Crystal  Symmetry  Case  Method  Remark  Result  experimental value
Sc2Rh3Zn  P-3m1  (01-12) surface  r2SCAN  -  surface energy 1.87 J/m2  -
Ba3AlSbO7  I4mm  -  HSE06  -  net moment 0.00 μB/atom  -
Ta3Al2C  P4_132  -  Ziman's formula (on r2SCAN's electron-phonon coupling, with PBEsol's spin-orbit correction)  -  rise of the phonon-limited resistivity with temperature at 300 K in r2SCAN, with any correction for spin-orbit coupling 0.384 % per K  -
LaMgBi2  P4/nmm  gap: HSE06, wavelength: 248, period: 100, width: 30, height: 150  Meep, on PBEsol  -  wire-grid extinction ratio at 248 nm 22.2 dB; wire-grid transmittance at 248 nm 51 %  -
tetragonal NaAlH4  -  -  optB86b-vdW  -  energy of formation -0.20 eV/atom  formation enthalpy = -115.5 kJ/mol, or -0.1995 eV/atom (298 K)
Ag2Cu2TiS4  I-42m  -  full matrix elements in PBEsol, on HSE06's bands  not converged  hole mobility from full matrix elements 51 cm²/(V s)  -
(110) Hf2Pt3 surface  I4/mmm  -  r2SCAN  -  work function 4.32 eV  -
Sr2Ti3O8  C2/m  -  HSE06  -  volume 13.2 Å³/atom  -